Within the study of a defect (r2SCAN, against HSE06's band edges), interstitial H in Sn2O(SO4) (P-421c) is found to have a ΔHf of the defect at EF = E_VBM + Eg/2 in its most favorable growth limit of 1.73 eV.
hexagonal ZrFeP (P-62m, hexagonal) (no spin) was studied in r2SCAN, where its calculated bandgap equals 0.00 eV.